Computed values

Crystal & Symmetry & Case & Theory & Density of electronic states g(E) within roughly 0.4 eV on either side of the Fermi level [states/eV per atom] \\
\hline
Ca2Pd3Au & R-3m & - & DFT (PBEsol) & 0.455 \\
ZnTi₄ & No. 139 & - & DFT (PBEsol) & 1.216 \\
AuCa₂Sr & No. 123 & - & DFT (r2SCAN) & 0.835 \\
ordered NiGe₀.₂₅Si₀.₇₅ & No. 36 & Al atom occupying a Si lattice site (next to 6 Ni and 2 Si), 16.7% Al & DFT (LDA) & 0.276 \\